Computed values

[r2SCAN] tetragonal Cr31Rh5Al4 (No. 123): total magnetic moment per atom = 0.08 Bohr magnetons per atom
[r2SCAN] orthorhombic La3Co4Si3BI (No. 44) (remark: the magnetic order is undecided): total magnetic moment per atom = 0.01 Bohr magnetons per atom
[r2SCAN] orthorhombic LaSnGe (No. 63): total magnetic moment per atom = 0.00 Bohr magnetons per atom
[r2SCAN] hexagonal Hf3Nb4N8 (No. 194): total magnetic moment per atom = 0.00 Bohr magnetons per atom
[r2SCAN] orthorhombic LiMg2AlS4 (No. 31): total magnetic moment per atom = 0.00 Bohr magnetons per atom
[LDA] cubic Zr26N27 (No. 225): total magnetic moment per atom = 0.00 Bohr magnetons per atom
[optB86b-vdW] trigonal LiBa4SbTe3 (No. 156): total magnetic moment per atom = 0.00 Bohr magnetons per atom
[r2SCAN] trigonal Zn4Ta2O9 (No. 165): total magnetic moment per atom = 0.00 Bohr magnetons per atom
[HSE06] monoclinic Ca3CdO4 (No. 12): total magnetic moment per atom = 0.00 Bohr magnetons per atom
[r2SCAN] orthorhombic TaSi3 (No. 21): total magnetic moment per atom = 0.00 Bohr magnetons per atom
[r2SCAN] hexagonal Sr3IrAsH5 (No. 174): total magnetic moment per atom = 0.00 Bohr magnetons per atom
[r2SCAN] tetragonal Pt3Cu4Be16Ge (No. 121): total magnetic moment per atom = 0.00 Bohr magnetons per atom
[r2SCAN] monoclinic Th3HfO8 (No. 14): total magnetic moment per atom = 0.00 Bohr magnetons per atom
[r2SCAN] rhombohedral Ag3Nb4O12 (No. 148): total magnetic moment per atom = 0.05 Bohr magnetons per atom
[r2SCAN+rVV10] trigonal BiRu2O6 (No. 162): total magnetic moment per atom = 0.00 Bohr magnetons per atom
[r2SCAN] LiAlSi2C3 (Cmc21): total magnetic moment per atom = 0.00 Bohr magnetons per atom